DFT results

Li₃Co₂P₃O₁₁ (P1), element: Li by r2SCAN+U -> calculated band gap after complete Li removal 0.49 eV
LiInCr4O8 (F-43m) by r2SCAN+U -> calculated band gap after complete Li removal 0.16 eV